{"formula": "cubic KNa3Cd4F12", "sg": "Im-3", "xc": "r2SCAN+SOC", "hole-band spin splitting [meV]": 0.00, "valence-band spin-splitting coefficient α [eV Å]": 0.00, "spin splitting of the conduction band [meV]": 0.00, "SOC-induced spin-splitting parameter α (conduction band) [eV Å]": 0.00}
{"formula": "α-Li5GaO4", "xc": "r2SCAN+SOC", "hole-band spin splitting [meV]": 0.00, "valence-band spin-splitting coefficient α [eV Å]": 0.00, "spin splitting of the conduction band [meV]": 0.00, "SOC-induced spin-splitting parameter α (conduction band) [eV Å]": 0.00}
{"formula": "tetragonal La2O2Se", "sg": "I4/mmm", "xc": "r2SCAN+SOC", "hole-band spin splitting [meV]": 0.00, "valence-band spin-splitting coefficient α [eV Å]": 0.00, "spin splitting of the conduction band [meV]": 0.00, "SOC-induced spin-splitting parameter α (conduction band) [eV Å]": 0.00}
{"formula": "Pb3SeS2", "sg": "C2/c", "xc": "r2SCAN+SOC", "hole-band spin splitting [meV]": 0.00, "valence-band spin-splitting coefficient α [eV Å]": 0.00, "spin splitting of the conduction band [meV]": 0.00, "SOC-induced spin-splitting parameter α (conduction band) [eV Å]": 0.00}
{"formula": "Ca2MgAl2Si3O12", "sg": "P-1", "xc": "r2SCAN+SOC", "hole-band spin splitting [meV]": 0.00, "valence-band spin-splitting coefficient α [eV Å]": 0.00, "spin splitting of the conduction band [meV]": 0.00, "SOC-induced spin-splitting parameter α (conduction band) [eV Å]": 0.00}
{"formula": "monoclinic NaBiO2", "sg": "C2/c", "xc": "r2SCAN+SOC", "hole-band spin splitting [meV]": 0.00, "valence-band spin-splitting coefficient α [eV Å]": 0.00, "spin splitting of the conduction band [meV]": 0.00, "SOC-induced spin-splitting parameter α (conduction band) [eV Å]": 0.00}
{"formula": "tetragonal KLiBeS2", "sg": "I-4m2", "xc": "r2SCAN+SOC", "hole-band spin splitting [meV]": 0.00, "spin splitting of the conduction band [meV]": 0.00}
{"formula": "trigonal Cs2In6Ge3Te14", "sg": "P-3m1", "xc": "r2SCAN+SOC", "hole-band spin splitting [meV]": 0.00, "valence-band spin-splitting coefficient α [eV Å]": 0.00, "spin splitting of the conduction band [meV]": 0.00, "SOC-induced spin-splitting parameter α (conduction band) [eV Å]": 0.00}
{"formula": "CeAc2UO8", "sg": "P2/m", "xc": "r2SCAN+SOC", "hole-band spin splitting [meV]": 0.00, "valence-band spin-splitting coefficient α [eV Å]": 0.00, "spin splitting of the conduction band [meV]": 0.00, "SOC-induced spin-splitting parameter α (conduction band) [eV Å]": 0.00}
{"formula": "monoclinic Ti2(PO4)2(SeO4)", "sg": "Cc", "xc": "r2SCAN+SOC", "hole-band spin splitting [meV]": 0.00, "spin splitting of the conduction band [meV]": 0.00}
{"formula": "monoclinic CsRbSnSe2S", "sg": "C2/m", "xc": "r2SCAN+SOC", "hole-band spin splitting [meV]": 0.00, "valence-band spin-splitting coefficient α [eV Å]": 0.00, "spin splitting of the conduction band [meV]": 0.00, "SOC-induced spin-splitting parameter α (conduction band) [eV Å]": 0.00}
{"formula": "monoclinic Li4GeSiO6", "sg": "C2", "xc": "r2SCAN+SOC", "hole-band spin splitting [meV]": 0.00, "spin splitting of the conduction band [meV]": 0.00}
{"formula": "Ba3GaS4Cl", "sg": "Pnma", "xc": "r2SCAN+SOC", "hole-band spin splitting [meV]": 0.00, "valence-band spin-splitting coefficient α [eV Å]": 0.00, "spin splitting of the conduction band [meV]": 0.00, "SOC-induced spin-splitting parameter α (conduction band) [eV Å]": 0.00}
{"formula": "triclinic BaGa2SiSe6", "sg": "P1", "xc": "r2SCAN+SOC", "hole-band spin splitting [meV]": 4, "valence-band spin-splitting coefficient α [eV Å]": 0.11, "spin splitting of the conduction band [meV]": 0.00, "SOC-induced spin-splitting parameter α (conduction band) [eV Å]": 0.10}
{"formula": "monoclinic SrMg3SnN4", "sg": "Cm", "xc": "r2SCAN+SOC", "hole-band spin splitting [meV]": 0.00, "spin splitting of the conduction band [meV]": 0.00, "SOC-induced spin-splitting parameter α (conduction band) [eV Å]": 0.05}
{"formula": "tetragonal KBa2AcF8", "sg": "I-4m2", "xc": "r2SCAN+SOC", "hole-band spin splitting [meV]": 8, "valence-band spin-splitting coefficient α [eV Å]": 0.06, "spin splitting of the conduction band [meV]": 0.00}
{"formula": "triclinic Sr(OH)I·4H2O", "sg": "P-1", "xc": "r2SCAN+SOC", "hole-band spin splitting [meV]": 0.00, "valence-band spin-splitting coefficient α [eV Å]": 0.00, "spin splitting of the conduction band [meV]": 0.00, "SOC-induced spin-splitting parameter α (conduction band) [eV Å]": 0.00}
{"formula": "monoclinic YIn4Br7", "sg": "C2/m", "xc": "r2SCAN+SOC", "hole-band spin splitting [meV]": 0.00, "valence-band spin-splitting coefficient α [eV Å]": 0.00, "spin splitting of the conduction band [meV]": 0.00, "SOC-induced spin-splitting parameter α (conduction band) [eV Å]": 0.00}
{"formula": "triclinic C28H26Si2", "sg": "P-1", "xc": "r2SCAN+SOC", "hole-band spin splitting [meV]": 0.00, "valence-band spin-splitting coefficient α [eV Å]": 0.00, "spin splitting of the conduction band [meV]": 0.00, "SOC-induced spin-splitting parameter α (conduction band) [eV Å]": 0.00}
{"formula": "cubic Hg3(PO4)Cl", "sg": "P213", "xc": "r2SCAN+SOC", "hole-band spin splitting [meV]": 4, "spin splitting of the conduction band [meV]": 5}
{"formula": "triclinic C6H3O2NCl2", "sg": "P-1", "xc": "r2SCAN+SOC", "hole-band spin splitting [meV]": 0.00, "valence-band spin-splitting coefficient α [eV Å]": 0.00, "spin splitting of the conduction band [meV]": 0.00, "SOC-induced spin-splitting parameter α (conduction band) [eV Å]": 0.00}
{"formula": "monoclinic HgBeTe2", "sg": "Cm", "xc": "r2SCAN+SOC", "hole-band spin splitting [meV]": 9, "valence-band spin-splitting coefficient α [eV Å]": 0.60, "spin splitting of the conduction band [meV]": 3, "SOC-induced spin-splitting parameter α (conduction band) [eV Å]": 0.29}
{"formula": "trigonal CsTlPbBr6", "sg": "P312", "xc": "r2SCAN+SOC", "hole-band spin splitting [meV]": 62, "spin splitting of the conduction band [meV]": 0.00}
{"formula": "orthorhombic Bi3AlS6", "sg": "Cmc21", "xc": "r2SCAN+SOC", "hole-band spin splitting [meV]": 17, "valence-band spin-splitting coefficient α [eV Å]": 0.21, "spin splitting of the conduction band [meV]": 610}
{"formula": "monoclinic Sr2CaUO6", "sg": "P21/c", "xc": "r2SCAN+SOC", "hole-band spin splitting [meV]": 0.00, "valence-band spin-splitting coefficient α [eV Å]": 0.00, "spin splitting of the conduction band [meV]": 0.00, "SOC-induced spin-splitting parameter α (conduction band) [eV Å]": 0.00}
{"formula": "orthorhombic Ge2SiO6", "sg": "Ibam", "xc": "r2SCAN+SOC", "hole-band spin splitting [meV]": 0.00, "valence-band spin-splitting coefficient α [eV Å]": 0.00, "spin splitting of the conduction band [meV]": 0.00, "SOC-induced spin-splitting parameter α (conduction band) [eV Å]": 0.00}
{"formula": "orthorhombic Rb2CuBr3", "sg": "Pnma", "xc": "r2SCAN+SOC", "hole-band spin splitting [meV]": 0.00, "valence-band spin-splitting coefficient α [eV Å]": 0.00, "spin splitting of the conduction band [meV]": 0.00, "SOC-induced spin-splitting parameter α (conduction band) [eV Å]": 0.00}
{"formula": "monoclinic ordered K0.4Li0.6I", "sg": "C2/m", "xc": "r2SCAN+SOC", "hole-band spin splitting [meV]": 0.00, "valence-band spin-splitting coefficient α [eV Å]": 0.00, "spin splitting of the conduction band [meV]": 0.00, "SOC-induced spin-splitting parameter α (conduction band) [eV Å]": 0.00}
{"formula": "monoclinic Rb2ZnSbH", "sg": "P21/m", "xc": "r2SCAN+SOC", "hole-band spin splitting [meV]": 0.00, "valence-band spin-splitting coefficient α [eV Å]": 0.00, "spin splitting of the conduction band [meV]": 0.00, "SOC-induced spin-splitting parameter α (conduction band) [eV Å]": 0.00}
{"formula": "trigonal Ba2CaH6", "sg": "P-3m1", "xc": "r2SCAN+SOC", "hole-band spin splitting [meV]": 0.00, "valence-band spin-splitting coefficient α [eV Å]": 0.00, "spin splitting of the conduction band [meV]": 0.00, "SOC-induced spin-splitting parameter α (conduction band) [eV Å]": 0.00}
{"formula": "SnSb4Se7", "sg": "P-3m1", "xc": "r2SCAN+SOC", "hole-band spin splitting [meV]": 0.00, "valence-band spin-splitting coefficient α [eV Å]": 0.00, "spin splitting of the conduction band [meV]": 0.00, "SOC-induced spin-splitting parameter α (conduction band) [eV Å]": 0.00}
{"formula": "orthorhombic KCdPO4", "sg": "Cmcm", "xc": "r2SCAN+SOC", "hole-band spin splitting [meV]": 0.00, "valence-band spin-splitting coefficient α [eV Å]": 0.00, "spin splitting of the conduction band [meV]": 0.00, "SOC-induced spin-splitting parameter α (conduction band) [eV Å]": 0.00}